Simulation summary

optPBE-vdW gives HgTe (space group F-43m) a formation energy from the elements of -0.07 eV per atom. Experiment gives it a formation enthalpy of -33.9 kJ/mol (298 K).
PET-MAD-S 1.6 (machine-learned potential) gives monoclinic Al2F3 (space group C2/m) a lowest q = 0 optical phonon frequency ν_opt (minus sign if imaginary) of 92.81 cm-1.
PBEsol+DMFT predicts that orthorhombic Mn3FeCo2Ni6 (space group Pmm2) (-2% equibiaxial strain in (001)) has a maximum dynamically screened moment of a d shell in the paramagnetic state of 3.008 Bohr magnetons and a highest instantaneous on-site magnetic moment of the d electrons of 3.307 Bohr magnetons.
DD-RSH-CAM+SOC gives monoclinic C2H4N2Se2 (space group P2_1/c) (in the C2H4N2S2 lattice) a computed E_gap of 3.38 eV.
r²SCAN gives SbGa3P2As2 (space group Cm) a mass per unit volume of 4.933 g/cm³, a nearest-neighbor distance averaged over all atoms of 2.417 Å, a unit cell dimension a of 14.32 Å, a unit cell dimension b of 3.933 Å, a length of lattice vector c of 6.901 Å and a β angle of the conventional unit cell of 109.9 °.
GGA-PBEsol gives rhombohedral NaLiHfTeO6 (space group R3) an energy at which optical absorption first reaches 10 per micrometre of 3.821 eV, an optical reflectance for 589 nm light of 11.76 %, a n at 589 nm of 2.044, an imaginary refractive index (589 nm) of 0.000, a n at 193 nm of 2.516 and an imaginary refractive index (193 nm) of 0.401.
rev-vdW-DF2 predicts that monoclinic Mg2HfZrN4 (space group P2/m) (+2% equibiaxial strain in (001)) has a computed E_gap of 1.22 eV.
PET-OMat-S (machine-learned potential) gives tetragonal In2AlSe4 (space group I-4) (+1.5% equibiaxial strain in (001)) a volume per atom of 30.7 A^3/atom.
PBE+U gives trigonal K2Fe2Si2O7 (space group P-31m) a formation energy from the elements of -2.32 eV per atom.
r²SCAN predicts that orthorhombic Ru5Ga3 (space group Cmmm) has a volume per atom of 13.7 A^3/atom.
r²SCAN predicts that tetragonal SrAu4Sb4 (space group I4/m) (in the SrAu4Bi4 lattice) has a nearest-neighbor distance averaged over all atoms of 2.768 Å and an average distance from the Sb site to its 4 nearest neighbors of 2.733 Å.
r²SCAN gives rhombohedral Co3Ga2Al2 (space group R-3m) a mean density of states in a window of roughly ±0.2 eV centred on E_F of 0.685 states/eV per atom.
GGA-PBEsol predicts that monoclinic PdPt2Ni8 (space group C2/m) has a magnetization M of 0.58 μ_B/atom.
HSE predicts that Al8P5Sb3 (space group Amm2) has a formation energy from the elements of -0.50 eV per atom.
LDA+U gives rhombohedral SrNiCl6 (space group R-3) (remark: doubtful) a harmonic average of the effective mass of holes over crystal directions of 2.201 mₑ.
r²SCAN predicts that monoclinic TaSn2S6 (space group C2/m) (remark: doubtful: it includes the strain energy of another functional's geometry) has a formation energy from the elements of -0.71 eV per atom.